Computed values

Within ωB97M(2)//PBE0-D3(BJ), the gas-phase reaction MoCp2H2 → MoCp2H + H (remark: not checked against measurements) is found to have an enthalpy of bond dissociation at 298 K of 290.4 kJ/mol.

the gas-phase reaction AsH2(NEt2) → AsH2 + NEt2 was studied in CCSD(T)//PBE0-D3(BJ) (remark: not checked against measurements), where its enthalpy of bond dissociation at 298 K equals 221.5 kJ/mol.

Within CCSD(T)//PBE0-D3(BJ), the gas-phase reaction SF6 → SF5 + F (remark: not checked against measurements) is found to have an enthalpy of bond dissociation at 298 K of 436.9 kJ/mol.

the gas-phase reaction Ir(thd)(chd) → Ir(thd) + chd (chd: 1,3-cyclohexadiene, thd: 2,2,6,6-tetramethyl-3,5-heptanedionato) was studied in r²SCAN-D4//PBE0-D3(BJ) (remark: not checked against measurements), where its enthalpy of bond dissociation at 298 K equals 412.8 kJ/mol.

the gas-phase reaction GeCl3(dmae) → GeCl3 + dmae (dmae: 2-dimethylaminoethoxo) was studied in r²SCAN-D4//PBE0-D3(BJ) (remark: not checked against measurements), where its enthalpy of bond dissociation at 298 K equals 320.5 kJ/mol.

the gas-phase reaction SnCl3(OEt) → SnCl2(OEt) + Cl was studied in PBE0-D3(BJ), where its enthalpy of bond dissociation at 298 K equals 344.3 kJ/mol and its reaction entropy at 298 K and 1 bar equals 140 J/(mol K).

Within r²SCAN-D4//PBE0-D3(BJ), the gas-phase reaction Si(iBu)(OMe)3 → Si(OMe)3 + iBu is found to have an enthalpy of bond dissociation at 298 K of 357.4 kJ/mol.

the gas-phase reaction GeH3Et → GeH3 + Et was studied in r²SCAN-D4//PBE0-D3(BJ), where its enthalpy of bond dissociation at 298 K equals 283.3 kJ/mol.

Within ωB97M-V//PBE0-D3(BJ), the gas-phase reaction Sb(iBu)Cl2 → SbCl2 + iBu is found to have an enthalpy of bond dissociation at 298 K of 239.1 kJ/mol, a G(products) − G(reactants) at 298 K and 1 bar of 183 kJ/mol, a G(products) − G(reactants) at 500 K and 1 bar of 143 kJ/mol and a G(products) − G(reactants) at 700 K and 1 bar of 102 kJ/mol.

the gas-phase reaction InF3(SMe2) → InF3 + Me2S was studied in ωB97M-V//PBE0-D3(BJ) (remark: this method missed its lab check), where its enthalpy of bond dissociation at 298 K equals 123.7 kJ/mol, its G(products) − G(reactants) at 298 K and 1 bar equals 82 kJ/mol, its G(products) − G(reactants) at 500 K and 1 bar equals 52 kJ/mol and its G(products) − G(reactants) at 700 K and 1 bar equals 23 kJ/mol.

the gas-phase reaction SnMe3F → SnMe2F + Me was studied in r²SCAN-D4//PBE0-D3(BJ), where its enthalpy of bond dissociation at 298 K equals 264.0 kJ/mol.

Within PBE0-D3(BJ), the gas-phase reaction HfMe(OMe)3 → HfMe(OMe)2 + OMe (remark: not checked against measurements) is found to have an enthalpy of bond dissociation at 298 K of 488.5 kJ/mol and a reaction entropy at 298 K and 1 bar of 184 J/(mol K).

Within r²SCAN-D4//PBE0-D3(BJ), the gas-phase reaction Pd(allyl)(hfac) → Pd(allyl) + hfac (hfac: hexafluoroacetylacetonato) (remark: not checked against measurements) is found to have an enthalpy of bond dissociation at 298 K of 435.3 kJ/mol.

the gas-phase reaction SnMe3(CH2Ph) → SnMe3 + CH2Ph was studied in r²SCAN-D4//PBE0-D3(BJ), where its enthalpy of bond dissociation at 298 K equals 215.3 kJ/mol.

Within ωB97M-V//PBE0-D3(BJ), the gas-phase reaction Cu(dmamp)2 → Cu(dmamp) + dmamp (dmamp: 1-dimethylamino-2-methyl-2-propoxo) (remark: not checked against measurements) is found to have an enthalpy of bond dissociation at 298 K of 360.3 kJ/mol, a G(products) − G(reactants) at 298 K and 1 bar of 292 kJ/mol, a G(products) − G(reactants) at 500 K and 1 bar of 244 kJ/mol and a G(products) − G(reactants) at 700 K and 1 bar of 196 kJ/mol.

Within r²SCAN-D4//PBE0-D3(BJ), the gas-phase reaction Hf(OMe)4(PMe3) → Hf(OMe)4 + PMe3 (remark: not checked against measurements) is found to have an enthalpy of bond dissociation at 298 K of 49.6 kJ/mol.

Within r²SCAN-D4//PBE0-D3(BJ), the gas-phase reaction SnH2Et2 → SnH2Et + Et is found to have an enthalpy of bond dissociation at 298 K of 240.5 kJ/mol.

the gas-phase reaction GaMe3(NMe3) → GaMe3 + NMe3 was studied in ωB97M-V//PBE0-D3(BJ) (remark: this method missed its lab check), where its enthalpy of bond dissociation at 298 K equals 86.7 kJ/mol, its G(products) − G(reactants) at 298 K and 1 bar equals 34 kJ/mol, its G(products) − G(reactants) at 500 K and 1 bar equals 0.0 kJ/mol and its G(products) − G(reactants) at 700 K and 1 bar equals -32 kJ/mol.

the gas-phase reaction Zr(NMe2)3(OSiH3) → Zr(NMe2)3 + OSiH3 was studied in ωB97M(2)//PBE0-D3(BJ) (remark: not checked against measurements), where its enthalpy of bond dissociation at 298 K equals 570.3 kJ/mol.

Within PBE0-D3(BJ), the gas-phase reaction Ru(PhEt)(chd) → Ru(PhEt) + chd (PhEt: ethylbenzene, chd: 1,3-cyclohexadiene) (remark: not checked against measurements) is found to have an enthalpy of bond dissociation at 298 K of 347.4 kJ/mol and a reaction entropy at 298 K and 1 bar of 211 J/(mol K).

Within ωB97M-V//PBE0-D3(BJ), the gas-phase reaction GeCl2(SMe2) → GeCl2 + Me2S (remark: not checked against measurements) is found to have an enthalpy of bond dissociation at 298 K of 75.3 kJ/mol, a G(products) − G(reactants) at 298 K and 1 bar of 30 kJ/mol, a G(products) − G(reactants) at 500 K and 1 bar of -2 kJ/mol and a G(products) − G(reactants) at 700 K and 1 bar of -33 kJ/mol.

the gas-phase reaction NiCl2(tmeda) → NiCl2 + tmeda (tmeda: tetramethylethylenediamine) was studied in ωB97M(2)//PBE0-D3(BJ) (remark: not checked against measurements), where its enthalpy of bond dissociation at 298 K equals 241.2 kJ/mol.

the gas-phase reaction ScCl2I → ScCl2 + I was studied in ωB97M-V//PBE0-D3(BJ) (remark: not checked against measurements; unsure, as CCSD(T) disagrees), where its enthalpy of bond dissociation at 298 K equals 330.5 kJ/mol, its G(products) − G(reactants) at 298 K and 1 bar equals 293 kJ/mol, its G(products) − G(reactants) at 500 K and 1 bar equals 267 kJ/mol and its G(products) − G(reactants) at 700 K and 1 bar equals 240 kJ/mol.

Within PBE0-D3(BJ), the gas-phase reaction PMe2(SiMe3) → PMe2 + SiMe3 is found to have an enthalpy of bond dissociation at 298 K of 289.1 kJ/mol and a reaction entropy at 298 K and 1 bar of 177 J/(mol K).

Within ωB97M-V//PBE0-D3(BJ), the gas-phase reaction Hf(OMe)4 → Hf(OMe)3 + OMe (remark: not checked against measurements) is found to have an enthalpy of bond dissociation at 298 K of 482.4 kJ/mol, a G(products) − G(reactants) at 298 K and 1 bar of 421 kJ/mol, a G(products) − G(reactants) at 500 K and 1 bar of 375 kJ/mol and a G(products) − G(reactants) at 700 K and 1 bar of 329 kJ/mol.

the gas-phase reaction Al(NMe2)2(OiPr) → Al(NMe2)(OiPr) + NMe2 was studied in CCSD(T)//PBE0-D3(BJ) (remark: not checked against measurements), where its enthalpy of bond dissociation at 298 K equals 384.5 kJ/mol.

the gas-phase reaction Cd(NEt2)2 → Cd(NEt2) + NEt2 was studied in ωB97M-V//PBE0-D3(BJ) (remark: not checked against measurements), where its enthalpy of bond dissociation at 298 K equals 239.9 kJ/mol, its G(products) − G(reactants) at 298 K and 1 bar equals 183 kJ/mol, its G(products) − G(reactants) at 500 K and 1 bar equals 142 kJ/mol and its G(products) − G(reactants) at 700 K and 1 bar equals 101 kJ/mol.

Within r²SCAN-D4//PBE0-D3(BJ), the gas-phase reaction CrO2(NH2)2 → CrO2(NH2) + NH2 (remark: not checked against measurements) is found to have an enthalpy of bond dissociation at 298 K of 284.3 kJ/mol.

Within ωB97M(2)//PBE0-D3(BJ), the gas-phase reaction Ge(allyl)2 → Ge(allyl) + allyl (remark: not checked against measurements) is found to have an enthalpy of bond dissociation at 298 K of 210.6 kJ/mol.

Within ωB97M(2)//PBE0-D3(BJ), the gas-phase reaction Sb(NCO)3 → Sb(NCO)2 + NCO (remark: not checked against measurements) is found to have an enthalpy of bond dissociation at 298 K of 337.7 kJ/mol.

Within r²SCAN-D4//PBE0-D3(BJ), the gas-phase reaction MoCl5I → MoCl5 + I is found to have an enthalpy of bond dissociation at 298 K of 35.1 kJ/mol.

the gas-phase reaction Sb(NEtMe)3 → Sb(NEtMe)2 + NEtMe was studied in PBE0-D3(BJ) (remark: not checked against measurements), where its enthalpy of bond dissociation at 298 K equals 218.0 kJ/mol and its reaction entropy at 298 K and 1 bar equals 220 J/(mol K).